Formula; Symmetry; System; Method; Cubic anharmonicity of the forces at classical thermal amplitudes as a percentage of the harmonic term; Four-phonon percentage of the total scattering rate of heat-carrying phonons; Coherence contribution to lattice thermal conductivity in percent
CrBO3; R-3c; at 600 K; r2SCAN+U; 17; 6; 2